monoclinic Na3LiU2Te6 (space group C2/m) by r2SCAN+rVV10 -> occupied Te 5p band center relative to the valence band maximum -2.01 eV
tetragonal Ti3Pd12Al (space group P4/mmm) by r2SCAN meta-GGA -> imaginary dielectric function ε2 (interband only) at 0.5 eV 25, imaginary dielectric function ε2 (interband only) at 0.75 eV 20, imaginary dielectric function ε2 (interband only) at 1 eV 31, imaginary dielectric function ε2 (interband only) at 1.25 eV 39, imaginary dielectric function ε2 (interband only) at 1.5 eV 54, imaginary dielectric function ε2 (interband only) at 2 eV 47
LaTa2Ru2 (space group I4/mmm) by r2SCAN meta-GGA -> imaginary dielectric function ε2 (interband only) at 3 eV 19, imaginary dielectric function ε2 (interband only) at 5 eV 13
trigonal CsLaGeI6 (space group P312) by r2SCAN+rVV10 shifted to the HSE06 gap -> long-wavelength index of refraction 2.07, high-frequency relative permittivity 4.27, index of refraction at 589 nm 2.18, optical birefringence (λ → ∞) 0.044, birefringence at 589 nm 0.070, Abbe's number 12
La2NiPN (space group P21/m) by r2SCAN meta-GGA -> imaginary dielectric function ε2 (interband only) at 3 eV 9.1, imaginary dielectric function ε2 (interband only) at 5 eV 7.8
tetragonal WO2 (space group P42/mnm) by r2SCAN+U -> real part of the dielectric function at 633 nm 4.1, optical dielectric constant (imaginary part, 633 nm) 3.8
CsNi2S3 (space group P-3m1) by r2SCAN+SOC -> magnitude of the valence-band spin splitting 0.00 meV, valence-band spin-splitting coefficient α 0.00 eV Å, spin-splitting energy ΔE (CB) 0.00 meV, SOC-induced spin-splitting parameter α (conduction band) 0.00 eV Å
LaPd5Sb2 (space group Immm) by r2SCAN meta-GGA -> DOS at the Fermi level 0.58 per eV per atom
monoclinic CsTlTiSe3 (space group C2/m) by r2SCAN+rVV10 -> Ti–Se nearest-neighbor distance 2.33 Å, Tl–Se nearest-neighbor distance 3.02 Å, Cs–Se nearest-neighbor distance 3.62 Å
tetragonal CaPt2Al9 (space group I41/amd) by r2SCAN meta-GGA -> V/N 16.9 Å³/atom
rhombohedral Ba6Re2ON6 (space group R-3) by r2SCAN meta-GGA -> per-atom electron population of the occupied N(2p) states 4.3, nitrogen 2p band centre (filled states only, Fermi level at zero) -4.41 eV
monoclinic Co4MnS8 (space group C2/m) by r2SCAN meta-GGA -> principal EFG component Vzz at the Mn site -1.87 ×10²¹ V/m², asymmetry parameter of the electric field gradient at Mn 0.31, magnitude of e²qQ/h at the Mn site 14.9 MHz, highest nuclear quadrupole resonance frequency of manganese 4.40 MHz
tetragonal Sc2MgAg (space group P4/mmm) by r2SCAN meta-GGA -> σ_abs/V for a small spherical nanoparticle in water at λ = 400–700 nm 25 μm²/μm³, σ_abs/V for a small spherical nanoparticle in water at λ = 700–1350 nm 7.6 μm²/μm³
tetragonal YPd8Ga4 (space group I4/mmm) by r2SCAN meta-GGA -> imaginary dielectric function ε2 (interband only) at 3 eV 11, imaginary dielectric function ε2 (interband only) at 5 eV 5.1
NbNi2Pd (space group Pmmn) by r2SCAN meta-GGA -> ωp 3.50 eV, RMS Fermi velocity 3.08 ×10⁵ m/s, ρ0λ product 13.7 ×10⁻¹⁶ Ω m², minimum plasma frequency 2.77 eV, Drude plasma energy (maximum over directions) 3.94 eV, ρλ product along the best axis 10.4 ×10⁻¹⁶ Ω m²
monoclinic Cs3Tl2NpSe6 (space group C2/m) by r2SCAN+rVV10 -> formation energy from the elements -1.07 eV/atom
orthorhombic Li2NiCl5 (space group Cmcm) by r2SCAN+U+rVV10 -> magnitude of e²qQ/h at the Ni site 7.18 MHz, highest nuclear quadrupole resonance frequency of nickel 3.59 MHz
monoclinic Pd4SnSb (space group C2/m) by r2SCAN meta-GGA -> unscreened Drude plasma frequency ħω_p 5.75 eV, minimum principal-axis bare plasma energy ħω_p,min 4.88 eV, lowest-energy plasmon 16.40 eV, plasmonic figure of merit −ε′/ε″ at 633 nm 0.30, absorptance averaged over the solar spectrum in the opaque limit 36 %, T_lum (film thickness 10 nm) 31 %
CeMgSbN (space group P4/nmm) by r2SCAN meta-GGA -> splitting of the top two valence bands 0.00 eV
orthorhombic Hf2TiRh5 (space group Pbam) by r2SCAN meta-GGA -> ωp 3.06 eV, RMS Fermi velocity 3.42 ×10⁵ m/s, ρ0λ product 20.6 ×10⁻¹⁶ Ω m², minimum plasma frequency 2.91 eV, Drude plasma energy (maximum over directions) 3.21 eV, ρλ product along the best axis 19.4 ×10⁻¹⁶ Ω m²
RbLa2CuSe3S (space group Cmcm) by r2SCAN+rVV10 -> average electron effective mass 0.67 m_0
orthorhombic La3Pd3Al8 (space group Immm) by r2SCAN meta-GGA -> per-atom electron population of the occupied Al(3p) states 2.1, aluminum 3p band centre (filled states only, Fermi level at zero) -2.79 eV
LiPbYS3 (space group C2/m) by r2SCAN meta-GGA -> average net Bader charge per Li atom 0.90 e, average net Bader charge per Pb atom 1.14 e, average net Bader charge per Y atom 2.02 e, average net Bader charge per S atom -1.35 e
orthorhombic CaLaZnSi3 (space group Fmmm) by r2SCAN meta-GGA -> shear modulus 55.7 GPa, Young's modulus E 135 GPa, Poisson's ratio ν 0.21, density 4.27 g cm⁻³, bulk modulus B 75.1 GPa, elastic anisotropy index Aᵁ 0.19